Calculated properties

InGa3AlSb5 [R3m], -1% biaxial strain in the (0001) plane
functional: HISS
calculated band gap: 0.93 eV

trigonal RbLiZrF$_6$ [#149], lattice parameters set to CsLiZrF$_6$ values
functional: r2SCAN
calculated band gap: 7.85 eV

cubic NiGe [#198]
functional: MVS
calculated band gap: 0.00 eV

orthorhombic AgZrZn$_2$ [#38]
functional: HSEsol
calculated band gap: 0.00 eV